With PBEsol0, we obtain for PbFe2I6 in C2/m, No. 12 a net moment of 0.89 μB per atom.